Computed values

Calculations on a N3V4(100) slab (#139) (8.1 Å film) with DFT (PBEsol) yield a density of states within about 0.2 eV of the Fermi level of 0.788 states/eV per atom.
With DFT (r2SCAN), we obtain for Al_Cd in AgCdInSe3 (#8) (1 in 6) a lattice constant a of 14.19 Å, a lattice constant b of 4.336 Å, a lattice constant c of 6.096 Å, a mean distance from the doped site to its 4 nearest neighbours of 2.431 Å and a change in volume per atom of -0.525 %.
Calculations on an AgCl6CrTl2(010) slab (#12) (6.9 Å film) with HISS yield a largest spin moment on one atom of 2.849 μB.
Calculations on the (100) surface of La3Cu (Pnma) (3.5 Å film) with MACE-MPA-0 (machine-learned potential) yield a surface energy of 0.8 J/m2.
Calculations on S_Se^0 in Cd3S3SeZn (#38) (32-atom cell, from the pure elements) with TM (remark: doubtful: it includes the strain energy of another functional's geometry) yield a formation energy of -0.3 eV.
Calculations on a Bi2CaO6(11-20) slab (#162) (8.3 Å film) with DFT (r2SCAN) yield an electron affinity of 6.3 eV.
With OFR2, we obtain for Ge2NiZr6 (#189) a calculated band gap of 0.0 eV.
Calculations on a GdKNaO5Ta(100) slab (#129) (5.6 Å film) with DFT (r2SCAN) yield an ionization potential of 5.1 eV.
With DFT (PBEsol), we obtain for CuMnSrTe3 (#11) a longitudinal speed of sound in a polycrystal of 2.956 km/s, a transverse speed of sound in a polycrystal of 1.451 km/s and an elastic Debye temperature of 163.7 K.
Calculations on Ti_Hf (site 3 of 3) in Hf5N2 (#2) (1 in 20) with hybrid DFT (HSE06) yield a substitution energy of 0.1 eV.
Calculations on HfN8Sc3Ti4 (#12) with SevenNet-0 (machine-learned potential) yield a shear modulus (Hill average) of 115.6 GPa, a Young's modulus (Hill average) of 299.9 GPa, a highest zone-centre vibration of the computed cell of 611.9 cm⁻¹, an energy of mixing from Sc3Hf5N8 and Sc3Ti5N8 in the R-3m structure of -0.794 meV/atom, a Poisson's ratio (Hill average) of 0.298 and a longitudinal speed of sound in a polycrystal of 8.145 km/s.
Calculations on a F6PdSr(11-20) slab (#166) (7.3 Å film) with r2SCAN+rVV10 yield a surface energy of 0.4 J/m2.
With DFT (r2SCAN), we obtain for Zn_Pd^0 (site 1 of 2) in O8Pd3Zn2 (#12) (26-atom cell) a calculated widest gap near the Fermi level of 1.059 eV and a calculated gap between filled and empty levels of 0.000 eV.
Calculations on Ru_Co in Co4Ni4Pt5 (#2) (1 in 8) with DFT (PBEsol) yield a lattice constant a of 3.662 Å, a lattice constant b of 6.902 Å, a lattice constant c of 6.927 Å, a mean distance from the doped site to its 12 nearest neighbours of 2.619 Å and a change in volume per atom of 0.956 %.
With DFT (PBEsol), we obtain for the (001) surface of pyrite-type PbO2 (Pa-3) (8.1 Å film) an ionization potential of 7.5 eV.
With HISS, we obtain for Ga4O8Si (#12) a calculated band gap of 5.8 eV.
Calculations on LaN4Na2Re (#5) with hybrid DFT (HSE06) yield a median energy of the optical transitions of 6.094 eV.
With r2SCAN+D3(BJ), we obtain for the (010) surface of BaPtBi3 (Pmn21) (6.5 Å film) (remark: doubtful) a work function of 3.3 eV.
With r2SCAN+D3(BJ)-ATM, we obtain for a CaCdHP(11-20) slab (#186) (6.3 Å film) an ionization potential of 4.7 eV.
With MACE-MPA-0 (machine-learned potential), we obtain for Co2CuNi (#119) a lowest optical phonon at the zone centre (negative if imaginary) of 170.4 cm⁻¹.
Calculations on Se_i^0 in Mo2Se8VW (#156) (36-atom cell, from the pure elements) with r2SCAN+rVV10 (remark: doubtful: the cell, or its vacuum, may be too small for this result) yield a formation energy of 1.9 eV.
With SevenNet-l3i5 (machine-learned potential), we obtain for Cd substituting for Ag in AgCuAu2Sn2 (C2/m) (1 in 6) a substitution energy of 0.0 eV.
With DFT (r2SCAN), we obtain for the (100) surface of HfMoGe (Pnma) (7.0 Å film) a work function of 3.1 eV.
Calculations on Ta_Zr in O6SrTeZr (#149) (1 in 6) with hybrid DFT (HSE06) yield a calculated widest gap near the Fermi level of 3.856 eV and a calculated gap between filled and empty levels of 0.000 eV.